DFT results

[r2SCAN+rVV10//rev-vdW-DF2] HCl adsorbed on Mo/Si-terminated tetragonal MoSi2(110) (remark: the same calculation in rev-vdW-DF2 missed its lab check on binding energies; some starts fell apart, so it may be short-lived): harmonic-oscillator adsorption free energy at 10 Pa, 200 °C = 0.47 eV, harmonic-oscillator adsorption free energy at 10 Pa, 300 °C = 0.67 eV, harmonic-oscillator adsorption free energy at 10 Pa, 400 °C = 0.88 eV
[rev-vdW-DF2] SiHCl3 adsorbate on W(110) (remark: this method missed its lab check on binding energies; some starts fell apart, so it may be short-lived): harmonic-oscillator adsorption free energy at 10 Pa, 200 °C = 0.65 eV, harmonic-oscillator adsorption free energy at 10 Pa, 300 °C = 0.89 eV, harmonic-oscillator adsorption free energy at 10 Pa, 400 °C = 1.13 eV
[rev-vdW-DF2] AlH3(N(CH3)3) adsorbed on Al-terminated γ-TiAl(110) (remark: this method missed its lab check on binding energies): harmonic-oscillator adsorption free energy at 10 Pa, 200 °C = -0.55 eV, harmonic-oscillator adsorption free energy at 10 Pa, 300 °C = -0.27 eV, harmonic-oscillator adsorption free energy at 10 Pa, 400 °C = 0.00 eV
[rev-vdW-DF2] Rh(acac)(cod) adsorbed on Rh(211), acac: acetylacetonate, cod: 1,5-cyclooctadiene (remark: this method missed its lab check on binding energies): harmonic-oscillator adsorption free energy at 10 Pa, 200 °C = -1.47 eV, harmonic-oscillator adsorption free energy at 10 Pa, 300 °C = -1.14 eV, harmonic-oscillator adsorption free energy at 10 Pa, 400 °C = -0.82 eV